Task: estimate the r2SCAN+U result for NaCuPt2O6 (Cmmm).
Answer: formation energy from the elements -0.93 eV per atom

Q: What does r2SCAN meta-GGA give for ScTiCoNiAs2 (R3m)?
A: The formation energy from the elements is -0.94 eV per atom.

Q: What does r2SCAN meta-GGA give for HgAu2SnS4 (C2/m)?
A: The formation energy from the elements is -0.23 eV per atom.

Q: What does r2SCAN+rVV10 give for the barium germanide Ba3Ge (Cmcm)?
A: The formation energy from the elements is -0.44 eV per atom.

Q: What does r2SCAN+rVV10 give for β-SrCN2 (R-3m)?
A: The formation energy from the elements is -1.01 eV per atom.
In the lab, SrCN2 (phase not stated) shows a formation enthalpy of -72.5 kcal/mol (298 K).

Task: estimate the rev-vdW-DF2 result for NBrO3 (P2_12_12_1).
Answer: formation energy from the elements -0.17 eV per atom

Q: What does r2SCAN meta-GGA give for the lanthanum nickel zinc phosphide La2NiZnP4 (I-42d)?
A: The formation energy from the elements is -1.02 eV per atom.

Q: What does r2SCAN meta-GGA give for Nb2ScCN2 (P-3m1)?
A: The formation energy from the elements is -1.40 eV per atom.